{"formula": "AuSiP", "sg": "R3m", "case": "conduction-band electrons", "xc": "r2SCAN + SOC", "remark": "The undoped crystal's own electrons and holes change the coefficient by 10 μV/K or more up to 10¹⁸ per cm³ at 900 K, and the second set's often at heavier doping and lower temperature too. Those values hang on the gap, and on giving electrons and holes the same relaxation time. r2SCAN usually makes a gap too narrow. HSE06 gives these bands a gap of 1.34 eV", "Seebeck coefficient at 600 K (doping 1e+18 per cm³) [μV/K]": -491, "Seebeck coefficient at 600 K (doping 1e+19 per cm³) [μV/K]": -298, "Seebeck coefficient at 600 K (doping 1e+20 per cm³) [μV/K]": -137}
{"formula": "Sr3Se2S", "sg": "P-3m1", "case": "hole transport", "xc": "HSE06 + SOC", "Seebeck coefficient at 600 K (doping 1e+18 per cm³) [μV/K]": 592, "Seebeck coefficient at 600 K (doping 1e+19 per cm³) [μV/K]": 395, "Seebeck coefficient at 600 K (doping 1e+20 per cm³) [μV/K]": 210, "Seebeck coefficient at 600 K (doping 1e+21 per cm³) [μV/K]": 69}
{"formula": "1T-titanium diselenide", "case": "conduction-band electrons", "xc": "HSE06 + SOC", "Seebeck coefficient at 600 K (doping 1e+18 per cm³) [μV/K]": -17, "Seebeck coefficient at 600 K (doping 1e+19 per cm³) [μV/K]": -19, "Seebeck coefficient at 600 K (doping 1e+20 per cm³) [μV/K]": -36, "Seebeck coefficient at 600 K (doping 1e+21 per cm³) [μV/K]": -81}
{"formula": "Zr2TiSnO8", "sg": "P2", "case": "hole transport", "xc": "r2SCAN + SOC", "Seebeck coefficient at 600 K (doping 1e+18 per cm³) [μV/K]": 820, "Seebeck coefficient at 600 K (doping 1e+19 per cm³) [μV/K]": 622, "Seebeck coefficient at 600 K (doping 1e+20 per cm³) [μV/K]": 424, "Seebeck coefficient at 600 K (doping 1e+21 per cm³) [μV/K]": 231}
{"formula": "Cu2C3N3H3I2", "sg": "Cmc2_1", "case": "conduction-band electrons", "xc": "r2SCAN + SOC", "remark": "The undoped crystal's own electrons and holes change the coefficient by 10 μV/K or more up to 10¹⁹ per cm³ at 900 K, and the second set's often at heavier doping and lower temperature too. Those values, of which some even have their sign reversed, hang on the gap, and on giving electrons and holes the same relaxation time. r2SCAN usually makes a gap too narrow. HSE06 gives these bands a gap of 2.00 eV", "Seebeck coefficient at 600 K (doping 1e+18 per cm³) [μV/K]": -726, "Seebeck coefficient at 600 K (doping 1e+19 per cm³) [μV/K]": -531, "Seebeck coefficient at 600 K (doping 1e+20 per cm³) [μV/K]": -334, "Seebeck coefficient at 600 K (doping 1e+21 per cm³) [μV/K]": -139}
{"formula": "trigonal GST124", "case": "hole transport", "xc": "r2SCAN + SOC", "remark": "The undoped crystal's own electrons and holes change the coefficient by 10 μV/K or more up to 10¹⁸ per cm³ at 300 K, up to 10¹⁹ at 600 K and up to 10²⁰ at 900 K, and the second set's often at heavier doping and lower temperature too. Those values hang on the gap, and on giving electrons and holes the same relaxation time. r2SCAN usually makes a gap too narrow. HSE06 gives these bands a gap of 0.21 eV", "Seebeck coefficient at 600 K (doping 1e+18 per cm³) [μV/K]": 78, "Seebeck coefficient at 600 K (doping 1e+19 per cm³) [μV/K]": 210, "Seebeck coefficient at 600 K (doping 1e+20 per cm³) [μV/K]": 179, "Seebeck coefficient at 600 K (doping 1e+21 per cm³) [μV/K]": 61}
{"formula": "BaPd(SeO3)2", "sg": "C2/c", "case": "hole transport", "xc": "HSE06 + SOC", "Seebeck coefficient at 600 K (doping 1e+18 per cm³) [μV/K]": 665, "Seebeck coefficient at 600 K (doping 1e+19 per cm³) [μV/K]": 467, "Seebeck coefficient at 600 K (doping 1e+20 per cm³) [μV/K]": 273, "Seebeck coefficient at 600 K (doping 1e+21 per cm³) [μV/K]": 107}
{"formula": "strontium nitride iodide", "sg": "R-3m", "case": "conduction-band electrons", "xc": "r2SCAN + SOC", "Seebeck coefficient at 600 K (doping 1e+18 per cm³) [μV/K]": -615, "Seebeck coefficient at 600 K (doping 1e+19 per cm³) [μV/K]": -418, "Seebeck coefficient at 600 K (doping 1e+20 per cm³) [μV/K]": -227, "Seebeck coefficient at 600 K (doping 1e+21 per cm³) [μV/K]": -80}
{"formula": "ZrSe3", "sg": "P21/m", "case": "holes", "xc": "HSE06 + SOC", "Seebeck coefficient at 600 K (doping 1e+18 per cm³) [μV/K]": 593, "Seebeck coefficient at 600 K (doping 1e+19 per cm³) [μV/K]": 396, "Seebeck coefficient at 600 K (doping 1e+20 per cm³) [μV/K]": 206, "Seebeck coefficient at 600 K (doping 1e+21 per cm³) [μV/K]": 70}
{"formula": "rock-salt thulium phosphide", "case": "hole transport", "xc": "DFT-HSE06", "Seebeck coefficient at 600 K (doping 1e+18 per cm³) [μV/K]": -11, "Seebeck coefficient at 600 K (doping 1e+19 per cm³) [μV/K]": -11, "Seebeck coefficient at 600 K (doping 1e+20 per cm³) [μV/K]": -7, "Seebeck coefficient at 600 K (doping 1e+21 per cm³) [μV/K]": 27}
{"formula": "Sr2(CN2)F2", "sg": "P-3m1", "case": "hole transport", "xc": "HSE06 + SOC", "remark": "The holes are so heavy that they may hop rather than move in bands, which the calculation assumes", "Seebeck coefficient at 600 K (doping 1e+18 per cm³) [μV/K]": 895, "Seebeck coefficient at 600 K (doping 1e+19 per cm³) [μV/K]": 697, "Seebeck coefficient at 600 K (doping 1e+20 per cm³) [μV/K]": 498, "Seebeck coefficient at 600 K (doping 1e+21 per cm³) [μV/K]": 299}
{"formula": "KLaPdO3", "sg": "C2/m", "case": "hole transport", "xc": "r2SCAN + SOC", "remark": "The undoped crystal's own electrons and holes change the coefficient by 10 μV/K or more up to 10¹⁹ per cm³ at 600 K and up to 10²⁰ at 900 K, and the second set's often at heavier doping and lower temperature too. Those values, of which some even have their sign reversed, hang on the gap, and on giving electrons and holes the same relaxation time. r2SCAN usually makes a gap too narrow. HSE06 gives these bands a gap of 2.19 eV", "Seebeck coefficient at 600 K (doping 1e+18 per cm³) [μV/K]": -86, "Seebeck coefficient at 600 K (doping 1e+19 per cm³) [μV/K]": 549, "Seebeck coefficient at 600 K (doping 1e+20 per cm³) [μV/K]": 379, "Seebeck coefficient at 600 K (doping 1e+21 per cm³) [μV/K]": 184}
{"formula": "ordered CdSe0.5S0.5", "sg": "I-42d", "case": "conduction-band electrons", "xc": "HSE06 + SOC", "Seebeck coefficient at 600 K (doping 1e+18 per cm³) [μV/K]": -335, "Seebeck coefficient at 600 K (doping 1e+19 per cm³) [μV/K]": -155, "Seebeck coefficient at 600 K (doping 1e+20 per cm³) [μV/K]": -48}
{"formula": "CaIn2P2", "sg": "R-3m", "case": "electrons", "xc": "r2SCAN + SOC", "remark": "The undoped crystal's own electrons and holes change the coefficient by 10 μV/K or more up to 10¹⁸ per cm³ at 900 K, and the second set's often at heavier doping and lower temperature too. Those values hang on the gap, and on giving electrons and holes the same relaxation time. r2SCAN usually makes a gap too narrow. HSE06 gives these bands a gap of 1.13 eV", "Seebeck coefficient at 600 K (doping 1e+18 per cm³) [μV/K]": -542, "Seebeck coefficient at 600 K (doping 1e+19 per cm³) [μV/K]": -347, "Seebeck coefficient at 600 K (doping 1e+20 per cm³) [μV/K]": -181, "Seebeck coefficient at 600 K (doping 1e+21 per cm³) [μV/K]": -91}
{"formula": "zinc tin arsenide", "sg": "R3m", "case": "hole transport", "xc": "r2SCAN + SOC", "remark": "The undoped crystal's own electrons and holes change the coefficient by 10 μV/K or more up to 10¹⁹ per cm³ at 300 K, up to 10²⁰ at 600 K and up to 10²⁰ at 900 K, and the second set's often at heavier doping and lower temperature too. Those values, of which some even have their sign reversed, hang on the gap, and on giving electrons and holes the same relaxation time. r2SCAN usually makes a gap too narrow. HSE06 gives these bands a gap of 0.04 eV", "Seebeck coefficient at 600 K (doping 1e+18 per cm³) [μV/K]": -91, "Seebeck coefficient at 600 K (doping 1e+19 per cm³) [μV/K]": -58, "Seebeck coefficient at 600 K (doping 1e+20 per cm³) [μV/K]": 124, "Seebeck coefficient at 600 K (doping 1e+21 per cm³) [μV/K]": 56}
{"formula": "CuCdGaS3", "sg": "Cm", "case": "electrons", "xc": "HSE06 + SOC", "Seebeck coefficient at 600 K (doping 1e+18 per cm³) [μV/K]": -366, "Seebeck coefficient at 600 K (doping 1e+19 per cm³) [μV/K]": -181, "Seebeck coefficient at 600 K (doping 1e+20 per cm³) [μV/K]": -58}